DFT results

## PtAuAg2 in R-3m, +1.2% uniaxial strain along [0001]
r²SCAN results
calculated band gap: 0.00 eV

## Hf2NbVN4 in P-1, no. 2, ordered P-1 structure with 60% unlike-atom pairs
PBEsol+DMFT results
calculated band gap: 0.00 eV

## Ba6Zn2HgIn3 in Immm, +6.75% shear strain between [010] and [100]
HSE results
calculated band gap: 0.00 eV

## Ni2AuIn in P4/mmm, no. 123
MGGAC results
calculated band gap: 0.00 eV

## Ba6AlBiSb in P-6, no. 174
r2SCAN-L results
calculated band gap: 0.00 eV

## TiCoNiAl in P4/nmm
HISS results
calculated band gap: 0.00 eV

## In2GaBP4 in Pmm2, no. 25
HSE results
calculated band gap: 1.24 eV

## CaMnAlIn2 in P4/mmm, no. 123, using the BaMnAlIn2 cell parameters
GGA-PBEsol results
calculated band gap: 0.00 eV

## Cu2PbSnSeTe3 in Ama2, no. 40
PBEsol0 results
calculated band gap: 1.55 eV

## B2 VRu
mBEEF results
calculated band gap: 0.00 eV
measured: band gap 0 eV (CsCl type, a metal, no gap)

## As2Te5 in C2/m, no. 12, +1% equibiaxial strain in (100)
HSE06+D3(BJ) results
calculated band gap: 0.00 eV

## Sr2La2NiW2O12 in R-3m, no. 166, under an applied pressure of 20 GPa
HSE results
calculated band gap: 3.68 eV

## CaYCo2Si in Imm2, no. 44, using the CaYCo2Ga cell parameters
HSE results
calculated band gap: 0.00 eV

## AlB2-type VB2 in P6/mmm
GGA-PBEsol results
calculated band gap: 0.00 eV
measured: band gap 0 eV (a metal, no gap)

## Ag2ZnAsSeS3 in Cc, no. 9
HSE results
remark: doubtful: the cells may differ in a second way, such as a distortion that only some of them made, so their differences needn't come from the stated change
calculated band gap: 0.00 eV

## Co4Pd3Pt2 in C2/m, no. 12
HSE results
calculated band gap: 0.00 eV